Simulation summary

Calculations on the thallium indium selenide TlInSe2 (space group No. 119) with an optimally tuned hybrid (PBE-based) yield a tuned share of exact exchange at short range of 26.9 % and a spread of the Wannier function that it's tuned on of 2.79 Å².
Calculations on Sr2MgRuO6 (space group I4/m) with DFT-PBE yield a largest atomic moment of 0.98 μB, a magnetisation of 0.19 T, a size of the spin polarisation at Fermi level of 96 % and a lead of parallel spins over the best other order of 8 meV per magnetic atom.
Calculations on the rubidium iron fluoride RbFeF4 (space group No. 15) with r²SCAN+U yield a magnetic moment of 0.00 μB per atom.
With r²SCAN+rVV10, we obtain for RbCuGeS3 (space group P2221) a volume of 21.8 Å³ per atom.
With DFT-r2SCAN, we obtain for CaZnIn intermetallic (space group No. 194) a bulk modulus of 46 GPa.
With DFT-r2SCAN, we obtain for Co5Pt intermetallic (space group No. 123) a density of 11.57 g/cm³, an energy above competing phases of 53 meV/atom, a cohesive energy of 4.91 eV/atom and a states at Fermi level of 0.79 per eV per atom.
Calculations on the sodium cobalt chromium sulfide NaCo2CrS4 (space group No. 156) with DFT-r2SCAN yield a density of 3.72 g/cm³, an energy above competing phases of 24 meV/atom and a cohesive energy of 4.09 eV/atom.
Calculations on the nickel molybdenum oxide NiMoO4 (space group No. 109) with r²SCAN+U yield a formation energy of -1.66 eV per atom. In experiments on NiMoO4 (C2/m), the formation enthalpy is -251.3 kcal/mol (298 K).
With HSEsol, we obtain for RbTaBr6 (space group F-43m) a volume of 36.5 Å³ per atom.
With r²SCAN+U, we obtain for Cs2V2HBr5 (space group No. 38) a magnetic moment of 0.00 μB per atom.
Calculations on the barium zinc sulfide BaZnS2 (space group No. 152) with G0W0 from r²SCAN (with r²SCAN's spin-orbit coupling added) yield a calculated least direct gap by G0W0 with spin-orbit coupling of 4.33 eV and a calculated excess of the least direct gap over the band gap by G0W0 with spin-orbit coupling of 0.00 eV.
Calculations on LiAlAsCl7 (space group No. 186) with DFT-HSE06 yield a calculated least direct gap of 4.73 eV.